First-principles data

Crystal	Space group	Case	Theory	Theoretical band gap [eV]
ZrNi4Sn	F-43m	-	HSE12+SOC	0.00
H2I3	Fdd2	-	HISS	0.00
SrLa2TiO6	R-3	keeping the CaLa2TiO6 lattice	HSE06 hybrid DFT	5.02
Ca2As2O7	P-1	-	r²SCAN+rVV10	4.30
SrCa2As2	P-3m1	(0001) biaxial strain, ε = -2.4%	PBEsol+D3(BJ)	1.62
W3Te5S	Cm	-	DD-r²SCANH	1.27
CuAgGe2N2O2	Pm	-	r2SCAN meta-GGA	1.16
Pd3Zn	P-6m2	keeping the Cu3Zn lattice	rMS-RPBEl	0.00